Calculated properties

Q: What does HSE06 hybrid DFT give for the (10-10) surface of Mg3Y2Au4 [P-3m1] (8.2 Å film) (remark: doubtful: the cells may differ in a second way, such as a distortion that only some of them made, so their differences needn't come from the stated change)?
A: The DOS near EF (about ±0.2 eV) is 0.479 states/eV per atom.

Q: What does optB88-vdW give for tetragonal AlZn2La3 (110) [P4/mmm] (slab thickness = 5.2 Å) (remark: doubtful)?
A: The DOS near EF (about ±0.2 eV) is 1.061 states/eV per atom.

Task: estimate the WC result for monoclinic Ga2Ca8Si (110) [C2/m] (slab thickness = 9.9 Å).
Answer: DOS near EF (about ±0.2 eV) 0.740 states/eV per atom

Q: What does SOGGA give for tetragonal Ni2CoFe2Mn (110) [P4/mmm] (slab thickness = 3.4 Å)?
A: The DOS near EF (about ±0.2 eV) is 1.144 states/eV per atom, the electron spin polarization in an energy window around EF is -47.36 % and the maximum atom-resolved spin moment is 3.731 μB.

Q: What does r2SCAN+rVV10 give for monoclinic IrFe2 [C2/m]?
A: The DOS near EF (about ±0.2 eV) is 0.682 states/eV per atom, the electron spin polarization in an energy window around EF is -23.75 % and the maximum atom-resolved spin moment is 3.031 μB.

Q: What does HSE06 hybrid DFT give for tetragonal MgCa4 (110) [P-421c] (slab thickness = 14.9 Å)?
A: The DOS near EF (about ±0.2 eV) is 0.973 states/eV per atom.

Q: What does r2SCAN+D3(BJ)-ATM give for Ag2Cu2In [R-3m]?
A: The DOS near EF (about ±0.2 eV) is 0.273 states/eV per atom.

Q: What does rev-vdW-DF2 give for the (110) surface of YScInAl [F-43m] (10.0 Å film)?
A: The DOS near EF (about ±0.2 eV) is 0.714 states/eV per atom.